Tc4Fe2GeSb (space group R-3m) / DFT (r2SCAN) / density 10.20 g/cm³ / formation energy with respect to competing phases 66 meV/atom / E$_{coh}$ 5.10 eV per atom / density of states at the Fermi energy 0.63 per eV per atom
K$_2$TlAsS$_3$ (space group P2$_1$3) / r2SCAN+rVV10 / density 3.79 g/cm³ / formation energy with respect to competing phases 16 meV/atom / E$_{coh}$ 3.23 eV per atom
Nb2O5 (space group C2), no spin / DFT (r2SCAN) / density 4.28 g/cm³ / E$_{coh}$ 6.70 eV per atom; vs experiment: Nb2O5 (phase not stated): density = 4.55 g/cm³, cohesive energy = 6.79 eV per atom
Al$_3$PS$_3$ (space group Pmm2) / optB86b-vdW / density 2.31 g/cm³ / formation energy with respect to competing phases 38 meV/atom